DFT results

Formula; Space group; Case; Theory; Result
monoclinic SrCaMgGeSiO7; P21; (001) slab; band alignment in G0W0 (on r2SCAN's bands); "ionisation energy by G0W0 at the most stable face 5.81 eV; electron affinity by G0W0 at the most stable face -1.37 eV"
CuGa3P2Se2; P-4m2; -; r2SCAN; bulk modulus 78 GPa
monoclinic Pd5Tl; C2/m; -; r2SCAN; "density 12.72 g/cm³; energy above competing phases 37 meV/atom; cohesive energy 3.89 eV/atom; states at Fermi level 0.91 per eV per atom"
monoclinic CsTeO2F; P21/c; -; derived from HSE06, and from the study of self-trapping (r2SCAN+rVV10, with the carrier's self-interaction removed), with any spin-orbit correction; calculated band gap, with any spin-orbit shift, less the depth of the self-trapped hole's level 2.67 eV
monoclinic ZnGa2Cl4; P21/c; (111) slab; r2SCAN+rVV10; surface energy 0.17 J/m²
cubic In2Rh2O7; Fd-3m; -; r2SCAN; "density 7.39 g/cm³; energy above competing phases 41 meV/atom; cohesive energy 4.55 eV/atom; states at Fermi level 0.38 per eV per atom"
orthorhombic Sr3PbSe4; Cmcm; -; r2SCAN+rVV10; calculated band gap 1.12 eV
hexagonal Co3Ge; P63/mmc; -; r2SCAN; calculated band gap 0.00 eV
orthorhombic Sr3Ag2As3; Cmcm; -; r2SCAN; "shear modulus 27 GPa; Young's modulus 69 GPa"
orthorhombic MgNi2O4; Imma; -; r2SCAN+U; energy of formation -1.59 eV per atom
orthorhombic NiPdCuIn; Pmmm; -; r2SCAN; bulk modulus 157 GPa
η-carbide-type Ti3Cu3O; -; (100) slab; r2SCAN; surface energy 2.10 J/m²
BaRuO3; P21/m; -; r2SCAN; "mean surface energy of the equilibrium shape 0.72 J/m²; share of the equilibrium shape on its main form of face 45 %; flatness of the equilibrium shape 1.01; elongation of the equilibrium shape 2.43; formation energy of a 5 nm particle -1.936 eV per atom"
hexagonal yttrium orthoaluminate; -; -; HSE06; calculated band gap 5.35 eV
trigonal CeIn5(BO3)6; P-3; -; r2SCAN; energy of formation -2.45 eV per atom
rhombohedral sodium bismuth sulfide; R-3m; -; r2SCAN+rVV10; "density 5.25 g/cm³; energy above competing phases -96 meV/atom; cohesive energy 3.34 eV/atom"